Computed values

## HfSiO4 (I41/amd), vanadium (V, which isn't a vacancy) on Si's site
r²SCAN results
local moment on the V atom (charge -2, in its PAW sphere): 2.39 μB

## bixbyite scandia, vanadium-for-scandium substitution, at the 24d position, 6 × O at ⟨d⟩ = 2.12 Å
r²SCAN results
local moment on the V atom (charge -1, in its PAW sphere): 2.49 μB